DFT results

At the GGA-PBEsol level, Ga<sub>2</sub>NiCo<sub>2</sub>RhFe<sub>2</sub> in P-4m2, tetragonal shows a lowest ω<sub>opt</sub>(Γ) (< 0 if imaginary) of 91.67 cm^-1.

At the r²SCAN level, Pb<sub>2</sub>Rh in Fm-3m, cubic shows a D<sub>calc</sub> of 11.84 g/cm³, an average nearest-neighbour interatomic distance of 2.867 Å, an a-axis length of 6.621 Å and an average distance from the Pb site to its 4 nearest neighbors of 2.867 Å.

According to r²SCAN, Ni<sub>3</sub>B<sub>2</sub> in P4/mbm, tetragonal (at 6 GPa) has a N(E) within ~0.2 eV of E<sub>F</sub> of 0.596 states/eV per atom.

At the GGA-PBEsol level, Os2Al3Ga in C2 shows an E<sub>f</sub> of -0.4 eV per atom.

According to MACE-MPA-0 (machine-learned potential), CaSeO3 in P21/c (-1.5% biaxial strain in the (010) plane) has a cell volume per atom of 15 Å³/atom.

At the rev-vdW-DF2 level, Sn<sub>5</sub>Cu<sub>2</sub>Ag in Cm, monoclinic shows a N(E) within ~0.2 eV of E<sub>F</sub> of 0.398 states/eV per atom.

According to HSE, RbCsF<sub>4</sub> in I4<sub>1</sub>/amd, tetragonal has a hole effective mass (harmonic mean over directions) of 0.834 mₑ.

At the r²SCAN level, SnMg<sub>2</sub>S<sub>2</sub>Te in P3m1, trigonal shows an a-axis length of 3.962 Å, a c-axis lattice parameter of 10.03 Å, a D<sub>calc</sub> of 4.374 g/cm³ and an average nearest-neighbour interatomic distance of 2.736 Å.

At the r²SCAN+rVV10 level, trigonal MoHfSe3Te in P3m1, No. 156 shows a cell volume per atom of 24 Å³/atom.

At the GGA-PBEsol level, HfScP in P4/nmm, tetragonal (remark: without LO-TO splitting) shows a top zone-centre optical mode of 320 cm^-1.

At the AM05 level, AlTa<sub>5</sub> in C2/m, monoclinic (at 6 GPa) shows a N(E) within ~0.2 eV of E<sub>F</sub> of 0.802 states/eV per atom.

At the LDA level, NiSiP<sub>2</sub> in P-4m2, tetragonal ((001) biaxial strain, ε = +1%) shows a cell volume per atom of 16 Å³/atom.

According to r²SCAN, Fe<sub>2</sub>CrCSn in P4/mmm, tetragonal has an a-axis length of 3.902 Å, a c-axis lattice parameter of 4.059 Å, a D<sub>calc</sub> of 7.911 g/cm³ and an average nearest-neighbour interatomic distance of 2.128 Å.

According to HSE06+D3, ruthenium(VIII) oxide in C2/c, monoclinic ((001) biaxial strain, ε = +2%) has a theoretical band gap E<sub>g</sub> of 3.9 eV.

At the PBEsol+DMFT level, FeRhSr<sub>2</sub>Si<sub>2</sub> in P-4m2, tetragonal shows a highest long-lived on-site d-electron moment in the paramagnetic (PM) phase of 0.316 μB, a max. instantaneous d moment of 1.724 μB and a quasiparticle mass enhancement factor m*/m<sub>b</sub> of 1.176.

According to GGA-PBEsol, InRhU in P-62m, hexagonal ((0001) biaxial strain, ε = +1%) has a cell volume per atom of 20 Å³/atom.

According to LDA, Co<sub>5</sub>Ir in P-62m, hexagonal has a magnetic moment per atom of 1.1 μB per atom.

At the r²SCAN level, Ir<sub>5</sub>Sc<sub>4</sub>Y in P4/mmm, tetragonal ((001) biaxial strain, ε = +1.6%) shows a D<sub>calc</sub> of 11.60 g/cm³ and an average nearest-neighbour interatomic distance of 2.811 Å.

According to GFN1-xTB (tight binding), Si<sub>3</sub>Ge<sub>7</sub> in I-4m2, tetragonal (+2.4% uniaxial deformation along [100]) has a strain energy of 3.999 meV/atom and an applied uniaxial stress (σ > 0 for tension) of 2.181 GPa.

At the optB88-vdW level, In<sub>5</sub>IrHf in P4/mmm, tetragonal (remark: doubtful: it includes the strain energy of another functional's geometry) shows an E<sub>f</sub> of -0.1 eV per atom.

At the GGA-PBEsol level, Nb5In3 in Cmmm (remark: without LO-TO splitting) shows a top zone-centre optical mode of 239 cm^-1.

According to PET-OMat-S (machine-learned potential), Ti2Nb3Cu5 in P4/mmm has a G<sub>H</sub> of 35.50 GPa, a VRH-averaged elastic modulus E of 98.01 GPa, an elastic stiffness constant C<sub>11</sub> of 154.0 GPa, an elastic stiffness constant C<sub>12</sub> of 130.7 GPa, an elastic stiffness constant C<sub>13</sub> of 123.5 GPa and an elastic stiffness constant C<sub>33</sub> of 167.8 GPa.

According to r²SCAN, Fe<sub>2</sub>Cu<sub>2</sub>Sr<sub>3</sub>O<sub>5</sub>S<sub>2</sub> in I4/mmm, tetragonal ((001) biaxial strain, ε = +1%) has an ε<sub>⊥</sub> (normal to the (001) plane) of -0.965 %.

According to r²SCAN, PdSnSe4 in P21/c has a theoretical band gap E<sub>g</sub> of 0.0 eV.